[r2SCAN] RuPt (Pmmn): reflectance (450 nm) = 77 %, reflectance (550 nm) = 78 %, reflectance (633 nm) = 80 %, reflectance (650 nm) = 80 %
[r2SCAN+U] orthorhombic Np2Cs2O7 (Pbam, no. 55): calculated least direct gap = 2.20 eV, calculated band gap with spin-orbit coupling = 1.46 eV
[r2SCAN] Sc3AsSe2 (Immm): unscreened plasma energy of free electrons = 4.66 eV, least unscreened plasma energy over polarisations = 3.87 eV, lowest plasmon = 18.08 eV, sunlight absorbed by an opaque piece = 54 %, daylight through a 10 nm film = 68 %, width of hyperbolic range = 0.00 eV
[r2SCAN] orthorhombic In2Te3O9 (Pnma, no. 62): hole mass (along a) = 1.3 m_e, hole mass (along c) = 9.3 m_e
[r2SCAN] monoclinic PaNa3F7 (Cm, no. 8): site moments (Pa) = 0.77 μB
[r2SCAN] PbTi2C MAX phase: shear modulus = 80.7 GPa, Young's modulus = 200 GPa, Poisson ratio = 0.24, density = 8.39 g/cm³, hydrostatic bulk modulus = 128 GPa, universal anisotropy index = 0.09 [experiment: density = 8.55 g/cm³ (theoretical density from lattice parameters)]
[r2SCAN+U] Sr2HfMoO6 (P21/c): largest spin moment within a sphere = 1.10 μB, best other order less best altermagnet = -20 meV per magnetic atom
[r2SCAN] orthorhombic Al4Au3Eu2Si2 (Cmmm, no. 65): states at Fermi level with spin-orbit coupling = 0.63 per eV per atom
[r2SCAN] orthorhombic Sn2PdRh3 (Cmmm, no. 65): resistivity times mean free path along worst axis = 15.9 ×10⁻¹⁶ Ω m²
[r2SCAN+rVV10] monoclinic Sn2PaNa3Se6 (C2/m, no. 12): electrons per atom (filled shells, Pa 6d) = 2.8, electrons per atom (filled shells, Pa 5f) = 1.6, band centre from the valence band top (filled shells, Pa 5f) = -1.54 eV, electrons per atom (filled shells, Sn 5s) = 1.9, band centre from the valence band top (filled shells, Sn 5s) = -5.28 eV, electrons per atom (filled shells, Sn 5p) = 1.7
[r2SCAN+U] orthorhombic MnCa2O3 (Immm, no. 71): log moment slope with log volume = 0.10, hydrostatic bulk modulus = 128 GPa
[r2SCAN] orthorhombic Pd5Mn3 (Cmmm, no. 65): shear modulus = 63.2 GPa, Young's modulus = 166 GPa, Poisson ratio = 0.32, density = 9.75 g/cm³, hydrostatic bulk modulus = 149 GPa, universal anisotropy index = 1.1
[r2SCAN] MAB phase AlMo2B2 (Cmmm, no. 65): colour CIELAB (L*) = 72, colour CIELAB (a*) = 1, colour CIELAB (b*) = -10, colour CIELAB (C*) = 10
[r2SCAN] monoclinic AuPtPd3 (P21/c, no. 14): magnetisation = 0.20 T, spin polarisation at Fermi level = -51 %
[r2SCAN+U+rVV10] trigonal Fe2LiRbI8 (P-3, no. 147): calculated least direct gap = 1.52 eV, calculated band gap with spin-orbit coupling = 1.34 eV
[HSE06] Cr2RhTe4 (Fdd2): calculated band gap = 0.00 eV
[r2SCAN] tetragonal Zr3La (P4/mmm, no. 123): nearest neighbours (Zr–Zr) = 3.18 Å, nearest neighbours (La–La) = 3.24 Å
[r2SCAN] tetragonal Mn3NbTa2 (P4/mmm, no. 123): electrons per atom (filled shells, Ta 5d) = 4.0, band centre from the Fermi level (filled shells, Ta 5d) = -2.84 eV, electrons per atom (filled shells, Nb 4d) = 4.3, band centre from the Fermi level (filled shells, Nb 4d) = -2.77 eV, electrons per atom (filled shells, Mn 3d) = 6.0, band centre from the Fermi level (filled shells, Mn 3d) = -1.90 eV
[r2SCAN] Ti6MnIn2 (P-62m): largest spin moment within a sphere = 2.33 μB
[r2SCAN] orthorhombic Pt6Pd5Mn (Immm, no. 71) (remark: metallic, and in good metals electrons carry most of the heat): bulk over shear modulus = 3.31, longitudinal sound speed = 4.34 km/s, transverse sound speed = 2.02 km/s, mean sound speed = 2.27 km/s, Debye temperature = 274 K, minimum lattice thermal conductivity = 0.76 W/(m K)
[r2SCAN] Li4PtTiO6 (C2): energy above hull = 15 meV/atom, cohesive energy = 4.98 eV/atom, density = 5.67 g/cm³, formation energy with spin-orbit coupling = -2.175 eV/atom
[r2SCAN] monoclinic Pd3MnAg3O8 (C2/m, no. 12): mean Bader charge (Ag) = 0.60 e, mean Bader charge (Mn) = 1.97 e, mean Bader charge (Pd) = 1.26 e, mean Bader charge (O) = -0.94 e
[r2SCAN] LiTl3Mo2O8 (P63mc): electrons per atom (filled shells, O 2p) = 4.8, band centre from the valence band top (filled shells, O 2p) = -2.11 eV
[r2SCAN+rVV10] triclinic C17H14N4OS (P-1, no. 2): mean Bader charge (C) = 0.25 e, mean Bader charge (H) = 0.08 e, mean Bader charge (O) = -1.23 e, mean Bader charge (N) = -1.06 e, mean Bader charge (S) = 0.14 e
[r2SCAN] Sc4Rh2Pd (R-3m): field gradient Vzz (Rh) = -1.17 ×10²¹ V/m², field gradient's asymmetry (Rh) = 0.00, field gradient Vzz (Pd) = -0.85 ×10²¹ V/m², field gradient's asymmetry (Pd) = 0.00, quadrupole coupling size (Pd) = 13.5 MHz, highest NQR line (Pd) = 4.05 MHz
[r2SCAN] tetragonal Zn3Au4MgSr2 (P-4m2, no. 115): quadrupole coupling size (Mg) = 1.10 MHz, highest NQR line (Mg) = 0.330 MHz
[r2SCAN+rVV10] Na2CaMgBi2 (Pmc21): nearest neighbours (Mg–Bi) = 2.90 Å, nearest neighbours (Na–Bi) = 3.12 Å, nearest neighbours (Ca–Bi) = 3.22 Å
[r2SCAN] orthorhombic Sm3SbO7 (Cmcm, no. 63): electron mass (along a) = 0.56 m_e, electron mass (along c) = 0.58 m_e, electron mass (along b) = 0.59 m_e
[r2SCAN] rhombohedral Pt9YSr2 (R-3m, no. 166): resistivity times mean free path along worst axis = 29.4 ×10⁻¹⁶ Ω m²
[r2SCAN+U+rVV10] triclinic TiBr3 (P-1, no. 2): mean electron mass = 4.30 electron masses
[r2SCAN] monoclinic MoErO4Cl (C2/m, no. 12): electrons per atom (filled shells, Er 5d) = 1.2, band centre from the valence band top (filled shells, Er 5d) = -3.27 eV, electrons per atom (filled shells, Mo 4d) = 3.4, band centre from the valence band top (filled shells, Mo 4d) = -4.69 eV, electrons per atom (filled shells, O 2p) = 4.7, band centre from the valence band top (filled shells, O 2p) = -3.00 eV
[r2SCAN] orthorhombic In9Pd2Ba3 (Immm, no. 71): field gradient Vzz (Pd) = 3.61 ×10²¹ V/m², field gradient's asymmetry (Pd) = 0.41, quadrupole coupling size (Pd) = 57.6 MHz, highest NQR line (Pd) = 16.8 MHz